SrAsH in R3m, +0.75% biaxial strain in the (0001) plane by DFT-HSE06 → electron band mass 0.37 m0
AgTlMnTe2 in F222 by DFT-r2SCAN (remark: doubtful) → electron band mass 0.34 m0
zircon-type BiVO4, -0.8% (100) biaxial strain by DFT-PBEsol (remark: doubtful) → electron band mass 1.25 m0
hexagonal BaCaAsH in #186 by DFT-HSE06 → electron band mass 0.96 m0
monoclinic GaAlBP3 in #8 by DFT-PBEsol → electron band mass 0.34 m0
Ba2CdAs2 in Ibam by MS0 → electron band mass 0.62 m0
orthorhombic ordered Cd0.75Mg0.125Zn0.125S0.75Se0.25 in #42, +3.6% (010) biaxial strain by AK13 → electron band mass 0.29 m0
tetragonal Fr2NiH4 in #139, under 4.5 GPa by r²SCAN+rVV10 → electron band mass 0.41 m0
monoclinic ordered Cu2ZnSi0.5Ge0.5S4 in #5, +1% [010] uniaxial strain by DFT-r2SCAN → electron band mass 0.26 m0
tetragonal XeF2 in #139, -0.75% [001] uniaxial strain by DFT (LDA) → electron band mass 1.00 m0
tetragonal Sr3AsClBr2 in #123, +1% biaxial strain in (001), no Poisson relaxation by DFT-PBEsol → electron band mass 0.38 m0
rhombohedral ordered ZnSn0.5Ge0.5O3 in #146 by DFT (LDA) → electron band mass 0.20 m0
MgAlInHfO6 in R3 by r²SCAN+rVV10 → electron band mass 0.41 m0
tetragonal LaVO4 in I41/amd by vdW-DF-cx → electron band mass 1.17 m0
monoclinic ZrPt2Se6 in #12, +2.4% (001) biaxial strain by r²SCAN+D3(BJ) → electron band mass 0.68 m0
orthorhombic BeAsP in #33 by mBEEF → electron band mass 0.47 m0
pyrochlore Sc2Si2O7, under +4.5% shear between [001] and [110] by SCAN → electron band mass 2.51 m0
Na3Ba3As2Bi in P-62m, at 4.5 GPa by SCAN → electron band mass 0.27 m0
trigonal Cs2LiCoI6 in #164 by DFT-r2SCAN (remark: doubtful) → electron band mass 1.32 m0
tetragonal Ga2S3 in #109, +2% [001] uniaxial strain by PBEsol+D3 → electron band mass 0.28 m0
orthorhombic Ca2MgTe3 in #71 by DFT-r2SCAN (remark: doubtful) → electron band mass 0.38 m0
C3H6N10O3 in P1, at 2 GPa by rVV10 (remark: doubtful) → electron band mass 4.99 m0
tetragonal KNa2PO4 in #121 by DFT-r2SCAN → electron band mass 0.50 m0
rhombohedral Ga2Al5As7 in #160 by DFT-r2SCAN (remark: doubtful) → electron band mass 0.34 m0